Formula & Symmetry & Method & Remark & Result \\
\hline
CrMoO$_3$ & R-3 & r²SCAN+U & - & formation energy -2.15 eV/atom \\
MnFe$_6$PtN$_2$ & P4/mmm & r2SCAN & - & density 8.99 g/cm³; energy above competing phases 30 meV/atom; states at Fermi level 0.55 per eV per atom \\
Nd$_2$Cr$_9$O$_{10}$ & P-42m & r2SCAN & 4f moments left out; the magnetic order is undecided & net magnetic moment 0.19 μB/atom \\
tetragonal yttrium sulfofluoride & - & r2SCAN & - & formation energy -3.35 eV/atom \\
Mo2Ni3Si & P63/mmc & r2SCAN & - & density 9.11 g/cm³; cohesive energy 5.33 eV/atom; states at Fermi level 0.71 per eV per atom \\
Ba$_2$InO$_3$Br & P4/nmm & r2SCAN & - & formation energy -2.49 eV/atom \\
Co$_2$O(PO$_4$) & I4$_1$/amd & r2SCAN & - & theoretical band gap 0.00 eV \\
Ag$_2$FeF$_6$ & P4$_2$/m & r²SCAN+U & - & volume 14.7 Å³/atom \\
Co$_3$Si & P6$_3$/mmc & r2SCAN & - & net magnetic moment 0.99 μB/atom \\
Cr$_2$O & C222 & r2SCAN & - & formation energy -1.13 eV/atom \\
(1 1 0)-oriented tetragonal strontium hafnium oxide surface & - & r2SCAN & - & ionisation energy by the slab's functional 5.33 eV; electron affinity by the slab's functional 0.63 eV \\
trirutile LiFe$_2$F$_6$ & P4$_2$nm & r²SCAN+U & - & density 3.82 g/cm³; energy above competing phases -12 meV/atom \\
infinite-layer SrCuO$_2$ & P4/mmm & r2SCAN & - & strain at the best match to Ni(001) that keeps its symmetry 11.0 %; smallest cell that fits Ni(001) within 2% 30 Å²; strain at the best simple match to Ni(001) that keeps its symmetry 11.0 %; strain at the best simple match to Ni(001) 6.5 % \\
SrZn(CO$_3$)$_2$ & I-42d & HSE06 & - & theoretical band gap 6.24 eV \\
Co$_5$Si$_2$ & R-3m & r2SCAN & - & volume 10.6 Å³/atom \\
BeMo$_2$O$_4$ & Fd-3m & r2SCAN & - & volume 9.5 Å³/atom \\